1. MFM capacitor at 0 V (ferroelectric: tetragonal P4mm PbTiO3 (001), both electrodes: Pt (001)), 17 cation planes thick, ending in TiO2, fcc Pt strained to fit the film, abrupt single-domain model, with Nb in place of all the outermost cations at its top interface, polarized away from the top interface, at the interface that the polarization points toward: r2SCAN+rVV10 (remark: not checked against measurements) areal density of contacts from the film's Ti to the electrode's Pt 26.6 per nm², shortest length of contacts from the film's Ti to the electrode's Pt 2.84 Å, mean length of contacts from the film's Ti to the electrode's Pt 2.84 Å